Relaxed structures from a DFT study of Ni on Si's site near the interface of pseudomorphic Si0.75Ge0.25 on Si(001)

They can include metastable forms and reference structures, such as a clean host or a free molecule. Learned potentials proposed many of the starting structures, and made any amorphous part.

A periodic cell (Ge30NiSi209, charge -1, net moment 1 μB), relaxed in r2SCAN:
240
Lattice="12.174 0 0 0 12.174 0 0 0 32.9198" pbc="T T T"
Si 7.917 0.599 0.69
Si 11.566 1.854 0.695
Si 3.04 3.032 0.713
Si 6.683 4.287 0.693
Ge 10.345 5.475 0.718
Si 1.831 6.684 0.711
Si 5.471 7.924 0.708
Ge 9.123 9.134 0.715
Ge 0.63 10.309 0.692
Si 4.272 11.564 0.714
Ge 0.017 0.025 2.088
Si 3.666 1.214 2.08
Ge 7.315 2.443 2.087
Si 10.972 3.632 2.109
Si 2.411 4.85 2.065
Si 6.109 6.108 2.06
Si 9.754 7.309 2.123
Si 1.233 8.479 2.11
Si 4.86 9.738 2.089
Si 8.476 10.978 2.089
Ge 4.254 5.493 3.445
Si 7.915 6.708 3.443
Si 1.872 0.605 3.465
Si 5.475 1.795 3.465
Si 9.168 3.027 3.482
Si 0.609 4.272 3.463
Si 11.585 7.894 3.48
Si 3.044 9.131 3.468
Si 6.675 10.35 3.462
Ge 10.312 11.566 3.497
Si 6.095 -0.001 4.842
Si 3.618 7.317 4.846
Si 7.3 8.516 4.796
Si 10.979 9.711 4.833
Si 2.47 10.969 4.826
Si 9.729 1.238 4.896
Ge 1.223 2.428 4.865
Ge 4.876 3.622 4.881
Ge 8.539 4.875 4.859
Si 0.011 6.076 4.859
Si 7.897 0.631 6.226
Si 1.829 6.68 6.23
Ge 5.487 7.88 6.211
Ge 9.141 9.082 6.206
Ge 0.626 10.366 6.229
Si 4.267 11.607 6.2
Si 11.553 1.814 6.266
Si 3.038 3.043 6.287
Si 6.715 4.245 6.268
Si 10.392 5.461 6.255
Si 3.662 1.213 7.62
Si 7.314 2.427 7.622
Si 10.983 3.639 7.627
Si 2.438 4.873 7.627
Si 6.089 6.047 7.629
Si 9.731 7.25 7.618
Si 1.215 8.498 7.589
Ge 4.889 9.783 7.604
Ge 8.544 10.97 7.628
Si 0.012 0.025 7.655
Si 1.846 0.632 9.007
Si 5.484 1.832 8.977
Si 9.158 3.01 8.976
Si 0.624 4.262 9.007
Si 4.27 5.439 8.992
Si 7.917 6.645 8.974
Ge 11.561 7.913 9.007
Ge 3.013 9.145 9.004
Si 6.714 10.341 9.014
Si 10.386 11.569 9.036
Si 8.535 4.824 10.316
Ge 6.118 0.011 10.392
Si 9.748 1.211 10.38
Si 1.283 2.466 10.38
Si 4.882 3.624 10.368
Si 0.035 6.074 10.387
Ge 3.66 7.269 10.404
Ge 7.303 8.481 10.392
Si 10.955 9.752 10.423
Si 2.387 10.984 10.388
Si 6.746 4.22 11.682
Ge 10.332 5.503 11.736
Si 7.96 0.619 11.794
Ge 11.612 1.809 11.757
Si 3.072 3.104 11.789
Si 1.82 6.66 11.795
Si 5.495 7.801 11.818
Si 9.13 9.142 11.785
Si 0.611 10.336 11.781
Ge 4.227 11.56 11.794
Si 7.34 2.455 13.12
Si 6.004 5.889 13.113
Si 9.656 7.311 13.148
Si 1.235 8.508 13.129
Si 3.636 1.263 13.154
Ge 11.018 3.684 13.193
Si 2.64 4.968 13.203
Ge 4.861 9.656 13.198
Si 8.522 10.957 13.157
Si 0.022 12.138 13.169
Si 1.846 0.579 14.52
Ge 5.472 1.93 14.548
Si 9.119 3.089 14.53
Si 0.759 4.312 14.503
Ni 4.326 5.618 14.533
Si 7.813 6.655 14.495
Ge 11.531 7.929 14.506
Si 6.707 10.36 14.55
Si 10.351 11.555 14.514
Si 3.012 9.022 14.59
Si 4.857 3.889 15.846
Si 6.069 0.014 15.902
Ge 9.722 1.23 15.901
Ge 1.257 2.446 15.907
Si 8.495 4.892 15.904
Ge 0.021 6.072 15.935
Si 7.258 8.494 15.885
Si 10.926 9.762 15.916
Si 2.432 10.919 15.889
Si 3.574 7.15 15.954
Si 7.871 0.604 17.288
Si 11.568 1.849 17.293
Si 3.116 3.113 17.261
Si 6.68 4.279 17.275
Si 10.313 5.471 17.279
Si 5.42 7.898 17.251
Si 9.091 9.117 17.253
Si 0.592 10.364 17.267
Si 4.244 11.568 17.259
Si 1.801 6.742 17.376
Si 12.167 0.014 18.636
Si 3.658 1.245 18.612
Si 7.29 2.446 18.636
Si 10.939 3.662 18.649
Si 6.08 6.105 18.637
Si 9.723 7.311 18.633
Si 4.854 9.74 18.624
Si 8.498 10.947 18.63
Si 2.424 4.878 18.664
Si 1.176 8.568 18.683
Si 1.828 0.63 19.984
Si 5.47 1.833 19.999
Si 9.115 3.045 20.004
Si 0.594 4.268 20.011
Si 4.257 5.491 20.008
Si 7.9 6.709 20.002
Si 11.53 7.933 20.019
Si 3.033 9.153 20.006
Si 6.675 10.351 19.997
Si 10.332 11.568 19.988
Si 6.079 0.008 21.36
Si 9.727 1.218 21.359
Si 1.206 2.44 21.363
Si 4.862 3.661 21.363
Si 8.511 4.878 21.36
Si 12.16 6.1 21.365
Si 3.642 7.319 21.362
Si 7.291 8.533 21.365
Si 10.929 9.756 21.374
Si 2.431 10.981 21.36
Si 7.904 0.613 22.724
Si 11.555 1.827 22.722
Si 3.034 3.053 22.721
Si 6.688 4.267 22.724
Si 10.336 5.485 22.724
Si 1.816 6.708 22.722
Si 5.467 7.923 22.725
Si 9.11 9.145 22.735
Si 0.599 10.362 22.717
Si 4.254 11.579 22.725
Si 12.165 0.006 24.088
Si 3.645 1.23 24.086
Si 7.299 2.441 24.084
Si 10.948 3.657 24.082
Si 2.425 4.879 24.082
Si 6.079 6.095 24.084
Si 9.729 7.312 24.085
Si 1.208 8.535 24.081
Si 4.861 9.75 24.085
Si 8.508 10.968 24.096
Si 1.819 0.618 25.446
Si 5.472 1.833 25.446
Si 9.125 3.047 25.446
Si 0.601 4.268 25.444
Si 4.253 5.484 25.443
Si 7.906 6.7 25.446
Si 11.557 7.921 25.444
Si 3.035 9.14 25.443
Si 6.683 10.355 25.452
Si 10.34 11.572 25.451
Si 6.077 0.008 26.811
Si 9.734 1.225 26.813
Si 1.212 2.444 26.808
Si 4.864 3.659 26.805
Si 8.514 4.872 26.807
Si 12.167 6.094 26.806
Si 3.645 7.312 26.801
Si 7.3 8.527 26.807
Si 10.951 9.745 26.809
Si 2.43 10.966 26.807
Si 7.905 0.613 28.17
Si 11.563 1.835 28.172
Si 3.042 3.05 28.168
Si 6.689 4.262 28.169
Si 10.341 5.479 28.167
Si 1.823 6.702 28.165
Si 5.473 7.914 28.162
Si 9.126 9.136 28.17
Si 0.606 10.353 28.167
Si 4.253 11.572 28.172
Si 0.002 0.006 29.529
Si 3.649 1.226 29.534
Si 7.296 2.436 29.534
Si 10.954 3.658 29.538
Si 2.434 4.878 29.527
Si 6.077 6.088 29.527
Si 9.731 7.304 29.526
Si 1.219 8.528 29.528
Si 4.87 9.739 29.523
Si 8.519 10.963 29.532
Si 1.826 0.612 30.895
Si 5.473 1.829 30.903
Si 9.123 3.043 30.894
Si 0.615 4.267 30.892
Si 4.255 5.482 30.898
Si 7.901 6.698 30.884
Si 11.562 7.91 30.878
Si 3.052 9.127 30.889
Si 6.69 10.351 30.889
Si 10.35 11.575 30.887
Si 8.496 4.869 32.241
Si 0.019 6.099 32.248
Si 7.276 8.517 32.244
Si 10.954 9.737 32.222
Si 2.473 10.962 32.241
Si 9.743 1.22 32.261
Si 1.22 2.44 32.256
Si 4.858 3.656 32.266
Si 3.65 7.306 32.268
Si 6.088 12.172 32.259

A periodic cell (Ge30NiSi209), relaxed in r2SCAN:
240
Lattice="12.174 0 0 0 12.174 0 0 0 32.9198" pbc="T T T"
Si 7.917 0.593 0.686
Si 11.566 1.848 0.691
Si 3.041 3.026 0.711
Si 6.683 4.281 0.691
Ge 10.345 5.468 0.713
Si 1.831 6.677 0.709
Si 5.471 7.919 0.706
Ge 9.123 9.128 0.711
Ge 0.631 10.302 0.689
Si 4.272 11.558 0.714
Ge 0.017 0.018 2.083
Si 3.664 1.208 2.079
Ge 7.314 2.437 2.082
Si 10.972 3.626 2.103
Si 2.41 4.843 2.062
Si 6.107 6.102 2.056
Si 9.752 7.302 2.116
Si 1.232 8.473 2.106
Si 4.859 9.731 2.086
Si 8.475 10.971 2.084
Ge 4.252 5.487 3.439
Si 7.914 6.703 3.436
Si 1.868 0.6 3.463
Si 5.475 1.789 3.46
Si 9.167 3.021 3.475
Si 0.606 4.265 3.458
Si 11.582 7.885 3.472
Si 3.042 9.125 3.463
Si 6.675 10.344 3.458
Ge 10.311 11.559 3.489
Ge 8.536 4.869 4.849
Si 3.616 7.31 4.84
Si 7.301 8.509 4.79
Si 10.974 9.702 4.822
Si 2.466 10.962 4.82
Si 6.095 12.167 4.835
Si 9.728 1.231 4.887
Ge 1.215 2.422 4.864
Ge 4.874 3.616 4.875
Si 0.008 6.068 4.851
Si 7.9 0.624 6.217
Si 10.386 5.455 6.246
Si 1.824 6.674 6.221
Ge 5.485 7.874 6.202
Ge 9.14 9.074 6.202
Ge 0.617 10.357 6.215
Si 4.265 11.602 6.189
Si 11.543 1.809 6.264
Si 3.033 3.035 6.279
Si 6.714 4.239 6.259
Si -0.001 0.01 7.642
Si 3.657 1.204 7.609
Si 7.316 2.42 7.61
Si 10.964 3.636 7.625
Si 2.431 4.866 7.615
Si 6.089 6.041 7.617
Si 9.734 7.242 7.612
Si 1.208 8.492 7.576
Ge 4.889 9.779 7.592
Ge 8.547 10.965 7.62
Si 1.836 0.607 8.982
Si 5.486 1.821 8.957
Si 9.14 3.011 8.986
Si 0.614 4.254 8.992
Si 4.267 5.433 8.974
Si 7.916 6.639 8.966
Ge 11.562 7.907 9.004
Ge 3.006 9.149 8.981
Si 6.713 10.345 9
Si 10.382 11.562 9.038
Si 1.251 2.434 10.338
Si 4.88 3.613 10.34
Si 8.509 4.829 10.333
Ge 6.119 0.01 10.383
Si 9.738 1.207 10.381
Si 0.032 6.061 10.382
Ge 3.656 7.272 10.372
Ge 7.319 8.488 10.368
Si 10.958 9.742 10.426
Si 2.383 10.974 10.382
Si 3.059 3.03 11.714
Si 6.696 4.244 11.704
Ge 10.326 5.5 11.739
Si 7.947 0.63 11.796
Ge 11.609 1.792 11.753
Si 1.836 6.645 11.777
Si 5.487 7.849 11.772
Si 9.126 9.146 11.786
Si 0.62 10.313 11.785
Ge 4.226 11.561 11.778
Si 3.631 1.248 13.146
Si 7.334 2.478 13.123
Si 2.657 4.875 13.1
Si 5.927 5.965 13.098
Si 9.632 7.305 13.147
Si 1.241 8.473 13.134
Ge 11.036 3.678 13.184
Ge 4.869 9.671 13.186
Si 8.52 10.967 13.156
Si 0.025 12.12 13.167
Si 1.856 0.541 14.519
Ge 5.448 1.971 14.539
Si 9.127 3.098 14.531
Si 0.798 4.284 14.506
Ni 4.246 5.565 14.525
Si 7.77 6.67 14.508
Ge 11.523 7.912 14.508
Si 6.703 10.387 14.549
Si 10.353 11.552 14.515
Si 3.049 8.968 14.576
Si 6.061 0.046 15.907
Ge 9.722 1.231 15.899
Ge 1.26 2.409 15.912
Si 4.793 3.897 15.918
Si 8.489 4.903 15.9
Ge 0.049 6.057 15.926
Si 7.272 8.527 15.896
Si 10.938 9.757 15.915
Si 2.453 10.875 15.894
Si 3.701 7.139 16.015
Si 7.871 0.615 17.289
Si 11.565 1.84 17.298
Si 3.078 3.084 17.312
Si 6.673 4.305 17.285
Si 10.325 5.471 17.273
Si 5.479 7.939 17.317
Si 9.11 9.126 17.261
Si 0.605 10.35 17.267
Si 4.249 11.566 17.263
Si 1.843 6.714 17.364
Si 0.001 0.004 18.636
Si 3.661 1.223 18.639
Si 7.282 2.454 18.637
Si 10.941 3.66 18.649
Si 9.739 7.31 18.633
Si 8.504 10.956 18.633
Si 2.422 4.871 18.695
Si 6.098 6.114 18.673
Si 1.204 8.551 18.673
Si 4.868 9.768 18.661
Si 1.824 0.622 19.999
Si 5.475 1.832 20.012
Si 9.114 3.05 20.004
Si 0.585 4.266 20.027
Si 4.265 5.49 20.025
Si 7.927 6.71 20.021
Si 11.551 7.925 20.014
Si 3.04 9.153 20.017
Si 6.695 10.362 20.018
Si 10.339 11.568 19.99
Si 6.09 0.012 21.378
Si 9.731 1.218 21.359
Si 1.207 2.437 21.372
Si 4.867 3.658 21.376
Si 8.522 4.875 21.374
Si 12.162 6.1 21.377
Si 3.648 7.319 21.375
Si 7.304 8.534 21.377
Si 10.942 9.752 21.37
Si 2.432 10.976 21.373
Si 7.915 0.615 22.735
Si 11.555 1.826 22.728
Si 3.036 3.05 22.729
Si 6.695 4.265 22.733
Si 10.343 5.484 22.738
Si 1.82 6.706 22.731
Si 5.476 7.922 22.733
Si 9.125 9.143 22.739
Si 0.601 10.359 22.726
Si 4.259 11.578 22.733
Si 12.166 0.005 24.093
Si 3.648 1.227 24.092
Si 7.306 2.441 24.094
Si 10.954 3.654 24.092
Si 2.429 4.877 24.089
Si 6.084 6.093 24.091
Si 9.734 7.311 24.094
Si 1.211 8.532 24.089
Si 4.867 9.748 24.091
Si 8.518 10.966 24.1
Si 1.821 0.615 25.45
Si 5.477 1.83 25.45
Si 4.258 5.481 25.448
Si 3.039 9.138 25.447
Si 9.13 3.045 25.455
Si 0.607 4.264 25.451
Si 7.91 6.698 25.453
Si 11.562 7.918 25.452
Si 6.691 10.353 25.455
Si 10.345 11.57 25.459
Si 6.082 0.004 26.813
Si 9.738 1.222 26.819
Si 1.216 2.44 26.813
Si 4.868 3.655 26.808
Si 8.518 4.87 26.813
Si 12.171 6.09 26.811
Si 3.648 7.309 26.805
Si 7.303 8.524 26.811
Si 10.955 9.742 26.815
Si 2.432 10.962 26.809
Si 7.908 0.609 28.173
Si 11.567 1.83 28.176
Si 3.046 3.045 28.171
Si 6.692 4.258 28.172
Si 10.345 5.475 28.171
Si 1.826 6.698 28.168
Si 5.476 7.91 28.165
Si 9.128 9.132 28.173
Si 0.61 10.349 28.17
Si 4.256 11.567 28.173
Si 0.005 0.001 29.531
Si 3.652 1.221 29.535
Si 7.298 2.432 29.535
Si 10.956 3.654 29.54
Si 2.437 4.873 29.528
Si 6.078 6.084 29.528
Si 9.733 7.3 29.528
Si 1.221 8.524 29.53
Si 4.871 9.735 29.523
Si 8.52 10.959 29.534
Si 1.829 0.606 30.895
Si 5.475 1.824 30.903
Si 9.125 3.037 30.893
Si 0.617 4.262 30.892
Si 4.257 5.477 30.898
Si 7.903 6.693 30.884
Si 11.565 7.905 30.879
Si 3.054 9.122 30.889
Si 6.691 10.346 30.889
Si 10.352 11.57 30.887
Si 8.496 4.863 32.239
Si 0.02 6.093 32.246
Si 7.276 8.511 32.242
Si 10.955 9.731 32.221
Si 2.474 10.956 32.241
Si 9.744 1.215 32.259
Si 1.222 2.434 32.255
Si 4.858 3.65 32.264
Si 3.651 7.3 32.267
Si 6.087 12.167 32.258

A periodic cell (Ge30NiSi209, charge +1, net moment 1 μB), relaxed in r2SCAN:
240
Lattice="12.174 0 0 0 12.174 0 0 0 32.9198" pbc="T T T"
Si 7.915 0.6 0.687
Si 11.564 1.854 0.692
Si 3.039 3.032 0.712
Si 6.681 4.287 0.691
Ge 10.344 5.475 0.715
Si 1.83 6.684 0.709
Si 5.47 7.926 0.707
Ge 9.122 9.135 0.712
Ge 0.63 10.309 0.69
Si 4.27 11.565 0.715
Ge 0.015 0.025 2.084
Si 3.661 1.215 2.08
Ge 7.311 2.444 2.083
Si 10.969 3.632 2.105
Si 2.408 4.85 2.062
Si 6.106 6.109 2.057
Si 9.751 7.31 2.118
Si 1.231 8.48 2.107
Si 4.859 9.738 2.087
Si 8.474 10.978 2.086
Ge 4.251 5.495 3.439
Si 7.914 6.71 3.438
Si 1.865 0.607 3.465
Si 5.472 1.796 3.461
Si 9.165 3.027 3.477
Si 0.604 4.273 3.459
Si 11.582 7.894 3.475
Si 3.041 9.133 3.465
Si 6.674 10.351 3.46
Ge 10.31 11.567 3.492
Si 6.092 0.001 4.838
Si 3.614 7.318 4.84
Si 7.3 8.517 4.792
Si 10.974 9.711 4.827
Si 2.466 10.971 4.823
Si 9.725 1.239 4.892
Ge 1.212 2.431 4.865
Ge 4.871 3.624 4.875
Ge 8.534 4.876 4.851
Si 0.006 6.076 4.854
Si 7.894 0.633 6.222
Si 10.385 5.462 6.249
Si 1.823 6.682 6.222
Ge 5.484 7.881 6.202
Ge 9.14 9.08 6.205
Ge 0.618 10.367 6.221
Si 4.263 11.611 6.195
Si 11.541 1.819 6.268
Si 3.032 3.044 6.28
Si 6.712 4.248 6.259
Si -0.001 0.024 7.646
Si 3.657 1.217 7.614
Si 7.311 2.433 7.615
Si 10.961 3.646 7.631
Si 2.43 4.874 7.617
Si 6.086 6.05 7.619
Si 9.732 7.247 7.618
Si 1.207 8.499 7.579
Ge 4.886 9.785 7.594
Ge 8.544 10.971 7.621
Si 1.839 0.621 8.99
Si 5.484 1.838 8.966
Si 9.134 3.022 8.993
Si 0.616 4.262 8.997
Si 4.265 5.441 8.978
Si 7.911 6.646 8.971
Ge 11.563 7.913 9.009
Ge 3.005 9.153 8.986
Si 6.708 10.352 9.003
Si 10.379 11.571 9.034
Si 8.502 4.842 10.343
Ge 6.119 0.022 10.381
Si 9.735 1.214 10.377
Si 1.252 2.449 10.351
Si 4.876 3.631 10.356
Si 0.033 6.066 10.387
Ge 3.657 7.274 10.382
Ge 7.317 8.495 10.374
Si 10.954 9.752 10.42
Si 2.379 10.981 10.382
Si 3.063 3.044 11.739
Si 6.688 4.255 11.728
Ge 10.326 5.508 11.741
Si 7.949 0.634 11.793
Ge 11.605 1.797 11.752
Si 1.836 6.66 11.792
Si 5.482 7.863 11.785
Si 9.127 9.156 11.785
Si 0.611 10.327 11.78
Ge 4.225 11.571 11.769
Si 3.622 1.246 13.149
Si 7.334 2.478 13.125
Si 2.597 4.877 13.139
Si 5.971 6.005 13.134
Si 9.65 7.32 13.141
Si 1.233 8.495 13.131
Ge 11.011 3.675 13.177
Ge 4.871 9.694 13.186
Si 8.522 10.975 13.155
Si 0.017 12.128 13.166
Si 1.845 0.548 14.517
Ge 5.457 1.932 14.527
Si 9.12 3.095 14.536
Si 0.749 4.276 14.52
Ni 4.261 5.522 14.523
Si 7.812 6.691 14.52
Ge 11.528 7.924 14.511
Si 6.71 10.388 14.546
Si 10.352 11.557 14.517
Si 3.038 9.012 14.561
Si 6.067 0.031 15.916
Ge 9.72 1.231 15.902
Ge 1.246 2.407 15.914
Si 4.808 3.839 15.907
Si 8.497 4.904 15.899
Ge 0.033 6.064 15.926
Si 3.693 7.17 15.949
Si 7.285 8.538 15.898
Si 10.938 9.765 15.916
Si 2.444 10.895 15.898
Si 7.874 0.614 17.293
Si 11.558 1.836 17.305
Si 3.069 3.078 17.303
Si 6.679 4.308 17.275
Si 10.322 5.473 17.283
Si 1.855 6.704 17.332
Si 5.481 7.925 17.287
Si 9.116 9.133 17.267
Si 0.604 10.352 17.268
Si 4.248 11.565 17.262
Si 12.173 0.003 18.641
Si 3.662 1.221 18.639
Si 7.281 2.454 18.634
Si 9.735 7.313 18.635
Si 4.861 9.755 18.645
Si 8.506 10.957 18.639
Si 10.942 3.661 18.651
Si 2.429 4.873 18.683
Si 6.091 6.113 18.663
Si 1.212 8.545 18.656
Si 1.823 0.623 19.997
Si 5.474 1.835 20.009
Si 9.113 3.053 20.002
Si 0.591 4.268 20.021
Si 4.264 5.49 20.022
Si 7.921 6.71 20.016
Si 11.558 7.92 20.004
Si 3.041 9.146 20.01
Si 6.69 10.353 20.008
Si 10.339 11.568 19.995
Si 6.085 0.008 21.368
Si 9.729 1.22 21.359
Si 1.209 2.44 21.369
Si 4.867 3.659 21.375
Si 8.518 4.877 21.371
Si 12.165 6.1 21.373
Si 3.648 7.318 21.373
Si 7.301 8.532 21.374
Si 10.947 9.748 21.365
Si 2.433 10.974 21.367
Si 7.912 0.612 22.729
Si 11.555 1.83 22.724
Si 3.036 3.052 22.729
Si 6.694 4.266 22.733
Si 10.343 5.485 22.733
Si 1.821 6.707 22.73
Si 5.475 7.922 22.732
Si 9.127 9.14 22.733
Si 0.603 10.358 22.723
Si 4.258 11.577 22.729
Si 12.166 0.007 24.088
Si 3.647 1.227 24.09
Si 7.303 2.439 24.09
Si 10.953 3.657 24.09
Si 2.429 4.878 24.089
Si 6.084 6.094 24.091
Si 9.734 7.311 24.092
Si 1.212 8.533 24.088
Si 4.867 9.749 24.089
Si 8.518 10.964 24.095
Si 1.82 0.617 25.448
Si 5.476 1.831 25.448
Si 0.605 4.267 25.45
Si 4.257 5.484 25.448
Si 11.562 7.92 25.45
Si 3.04 9.14 25.447
Si 9.128 3.046 25.451
Si 7.91 6.7 25.452
Si 6.691 10.354 25.452
Si 10.345 11.572 25.454
Si 6.081 0.006 26.811
Si 9.737 1.224 26.816
Si 1.215 2.442 26.811
Si 4.867 3.657 26.808
Si 8.517 4.871 26.811
Si 12.17 6.093 26.811
Si 3.648 7.311 26.805
Si 7.302 8.526 26.81
Si 10.954 9.745 26.813
Si 2.431 10.965 26.808
Si 7.907 0.612 28.172
Si 11.566 1.834 28.175
Si 3.044 3.049 28.17
Si 6.69 4.261 28.171
Si 10.343 5.478 28.17
Si 1.825 6.702 28.168
Si 5.476 7.914 28.165
Si 9.128 9.136 28.172
Si 0.609 10.353 28.169
Si 4.256 11.571 28.172
Si 0.004 0.005 29.53
Si 3.65 1.225 29.535
Si 7.297 2.436 29.535
Si 10.955 3.658 29.539
Si 2.435 4.877 29.528
Si 6.077 6.088 29.528
Si 9.732 7.304 29.527
Si 1.219 8.528 29.53
Si 4.87 9.739 29.523
Si 8.519 10.963 29.533
Si 1.828 0.612 30.895
Si 5.473 1.829 30.903
Si 9.124 3.042 30.893
Si 0.616 4.267 30.892
Si 4.255 5.482 30.899
Si 7.902 6.698 30.884
Si 11.563 7.909 30.878
Si 3.053 9.127 30.89
Si 6.69 10.351 30.889
Si 10.351 11.575 30.887
Si 8.495 4.869 32.24
Si 0.018 6.099 32.247
Si 7.275 8.517 32.243
Si 10.953 9.737 32.221
Si 2.473 10.962 32.241
Si 9.742 1.22 32.259
Si 1.22 2.44 32.255
Si 4.857 3.656 32.265
Si 3.649 7.306 32.267
Si 6.086 12.173 32.259
